With DFT-r2SCAN, we obtain for antiperovskite Mn$_{3}$IrN (space group Pm-3m, no. 221) an average Bader volume per Mn atom of 9.7 Å^3, an average Bader volume per Ir atom of 22.4 Å^3 and an average Bader volume per N atom of 9.1 Å^3.
Calculations on Cs$_{2}$YNpSe$_{4}$ (space group P2/m, no. 10) with r2SCAN+rVV10 yield a mean atomic volume of 33.0 Å^3/atom.
With DFT-r2SCAN, we obtain for La$_{4}$Cu$_{3}$Al (space group Pmm2, no. 25) a La 5d orbital occupancy per atom of 2.3, a DOS-weighted average of E − E$_{F}$ over occupied La 5d states of -1.59 eV, a La 4f orbital occupancy per atom of 0.1, a DOS-weighted average of E − E$_{F}$ over occupied La 4f states of -1.30 eV, a Cu 3d orbital occupancy per atom of 9.7 and a DOS-weighted average of E − E$_{F}$ over occupied Cu 3d states of -3.22 eV.
Calculations on AgInNpS$_{4}$ (space group Imma, no. 74) with DFT-r2SCAN yield an enthalpy of formation of -1.10 eV per atom.